First-principles data

Calculations on a Ga atom (neighbours O at 1.90, 1.93, 1.93 and 1.98 Å; H at 1.68 Å; nearest metal Zn at 3.03 Å; 1.68 Å from the defect) at an O vacancy holding one H (charge -1; as H on metal; the missing O was bonded to 2 In and 1 Ga; nearest metals In at 1.4 Å, In at 2.1 Å, Ga at 2.7 Å, Ga at 3.2 Å and Zn at 3.2 Å) in a-InGaZnO$_{4}$ (low density, 5.53 g/cc) with r²SCAN ΔSCF (remark: not checked against measurements; a learned potential made the glass; it may ionize in a larger cell; metals trap two of the electrons, and in HSE06 such forms are almost never as stable as charge +1; without the cell's charged background, about 0.2 eV higher per unit of positive charge) yield a Ga 2p core-level binding energy shift relative to the Ga average in the defect-free film of -0.44 eV.